{"formula": "CoB", "sg": "I4₁/amd", "xc": "DFT-r2SCAN", "colour CIELAB (L*)": 82, "colour CIELAB (a*)": -3, "colour CIELAB (b*)": 11, "colour CIELAB (C*)": 11}
{"formula": "Lu₂CH₂", "sg": "P-3m1", "xc": "DFT-r2SCAN", "colour CIELAB (L*)": 66, "colour CIELAB (a*)": -4, "colour CIELAB (b*)": 10, "colour CIELAB (C*)": 10}
{"formula": "La₂Pd₆GaB", "sg": "Pmmn", "xc": "DFT-r2SCAN", "colour CIELAB (L*)": 75, "colour CIELAB (a*)": 0.00, "colour CIELAB (b*)": 3, "colour CIELAB (C*)": 3}
{"formula": "PdAu₆Zn₂", "sg": "C2/m", "xc": "DFT-r2SCAN", "colour CIELAB (L*)": 86, "colour CIELAB (a*)": 2, "colour CIELAB (b*)": 16, "colour CIELAB (C*)": 16}
{"formula": "La₃Pd₂Pt₇", "sg": "R-3m", "xc": "DFT-r2SCAN", "colour CIELAB (L*)": 81, "colour CIELAB (a*)": 1, "colour CIELAB (b*)": 4, "colour CIELAB (C*)": 4}
{"formula": "SrMg₄Cu", "sg": "Pmma", "xc": "DFT-r2SCAN", "colour CIELAB (L*)": 90, "colour CIELAB (a*)": -2, "colour CIELAB (b*)": 0.00, "colour CIELAB (C*)": 2}
{"formula": "Pd₅SbSe", "sg": "P4/mmm", "xc": "DFT-r2SCAN", "colour CIELAB (L*)": 77, "colour CIELAB (a*)": 2, "colour CIELAB (b*)": 3, "colour CIELAB (C*)": 3}
{"formula": "SrGa₂Sn₂", "sg": "I4/mmm", "xc": "DFT-r2SCAN", "colour CIELAB (L*)": 83, "colour CIELAB (a*)": 1, "colour CIELAB (b*)": -2, "colour CIELAB (C*)": 2}